compound  space group  theory  θ_D^el [K]
Al1 Cu3 In2 Pt6  C2/m  DFT (PBEsol)  294.0